DFT results

[optB88-vdW//r2SCAN+rVV10] amorphous SiO2 with 4.1 OH per nm², reaction O-[C3H9Si]* + Y(MeCp)3 → O-Y(MeCp)2* + [C3H9Si]MeCp (Y(MeCp)3 = tris(methylcyclopentadienyl)yttrium) at a full inhibitor layer of (dimethylamino)trimethylsilane (bound by SiMe3(NMe2) + H* → SiC3H9* + C2H7N; 2.8 per nm²), 1.45 nm² cell (remark: not checked against measurements; one patch of a glass that a learned potential made; the slab has a lower form): reaction energy from the separated reactants to the separated products = 0.60 eV
[transition-state theory on rev-vdW-DF2//r2SCAN+rVV10] clean Ru(0001) surface, tricarbonyl(trimethylenemethane)ruthenium adsorbed on a full inhibitor layer of (dimethylamino)dimethyl(3,3,3-trifluoropropyl)silane (bound by SiMe2(C2H4CF3)(NMe2) → SiC7H15NF3* + ½ H2; 1.9 per nm²), less one molecule per cell,, 1.57 nm² surface unit cell, gas-phase pressure of 10 Pa (remark: not checked against measurements; with estimated vibrations): common logarithm of the fraction of sites occupied by the intact molecule at equilibrium at 250 °C, disregarding reactions = -4.5
[r2SCAN+rVV10] clean Cu(111) surface, tricarbonyl(trimethylenemethane)ruthenium adsorbed on a full inhibitor layer of octylphosphonic acid (bound by OctPO3H2 → PC8H18O3* + ½ H2; 5.4 per nm²), 1.48 nm² periodic slab model (remark: not checked against measurements): energy of molecular adsorption, with negative values meaning bound = -0.34 eV
[transition-state theory on optB88-vdW//r2SCAN+rVV10] β-Si3N4(0001) with 6.0 OH and 6.0 NH per nm², carrying the product of O-H* + Mo(MeCp)(CO)2(NO) → O-Mo(CO)2(NO)* + MeCpH, reaction Mo(CO)2(NO)* + H2 → Mo(CO)(NO)(H2)* + CO, 1.50 nm² surface unit cell, gas-phase pressure of 10 Pa (remark: not checked against measurements; a higher saddle may lie on the way; the precursor's own reaction is doubtful; the saddle may be that of another motion; the slab has a lower form): log10 of the net rate per site in s⁻¹ at 150 °C, for this reaction in the absence of competing ones = -10.5, log10 of the net rate per site in s⁻¹ at 250 °C, for this reaction in the absence of competing ones = -7.7, log10 of the net rate per site in s⁻¹ at 350 °C, for this reaction in the absence of competing ones = -5.8, log10 of the net rate per site in s⁻¹ at 450 °C, for this reaction in the absence of competing ones = -4.5
[transition-state theory on rev-vdW-DF2//r2SCAN+rVV10] clean W(110) surface, reaction [C4H9S]* + W(CO)6 → [C4H9S]W(CO)5* + CO at a full inhibitor layer of butanethiol (bound by BuSH → C4H9S* + ½ H2; 6.1 per nm²), 1.48 nm² surface unit cell, gas-phase pressure of 10 Pa (remark: not checked against measurements; a higher saddle may lie on the way; from a constrained structure, not a true saddle; the true top may be higher; with estimated vibrations): activation energy for reaction out of the adsorbed state from the Arrhenius equation at 250 °C = 3.44 eV, log10 of the forward rate constant from the adsorbed state (s⁻¹) at 250 °C = -24.4, log10 of the reactive sticking probability at 250 °C = -39.4
[optB88-vdW//r2SCAN+rVV10] a-HfO2 (6.7 OH/nm²), reaction [C6H6N]* + Hf(OiPr)4 → OiPr* + [C6H6N]Hf(OiPr)3 (Hf(OiPr)4 = tetraisopropoxohafnium) at a full inhibitor layer of aniline (bound by aniline + OH* → C6H6N* + H2O; 4.2 per nm²), less one molecule per cell,, 1.19 nm² periodic slab model (remark: not checked against measurements; crowded by its periodic images; from a constrained structure, not a true saddle; one patch of a glass that a learned potential made): activation energy Ea referenced to the adsorbed state = 0.63 eV
[ωB97M-V//r2SCAN+rVV10] a-Al2O3 (7.2 OH/nm²), reaction O-[C6H12BO2]* + MoO2Cl2 → O-MoO2Cl* + [C6H12BO2]Cl at a full inhibitor layer of pinacolborane (bound by HBpin + H* → BC6H12O2* + H2; 2.7 per nm²), 1.11 nm² periodic slab model (remark: not checked against measurements; one patch of a glass that a learned potential made; the slab has a lower form): reaction energy before product desorption, relative to the separated reactants = -0.11 eV, reaction energy from the separated reactants to the separated products = 0.65 eV
[transition-state theory on HSE06-D3(BJ)//r2SCAN+rVV10] amorphous Ta2O5 at 4.7 OH per nm² with surface O-MoOCl3* formed via O-H* + MoOCl4 → O-MoOCl3* + HCl, reaction MoOCl3* + H2 → MoHOCl2* + HCl, 1.27 nm² surface unit cell, gas-phase pressure of 10 Pa (remark: not checked against measurements; one patch of a glass that a learned potential made; the precursor's own reaction is doubtful; the slab has a lower form): −kB d ln k_des/d(1/T) of the gaseous product at 250 °C = 0.38 eV, lg(k_des/s⁻¹) for gaseous product desorption, T = 250 °C = 11.1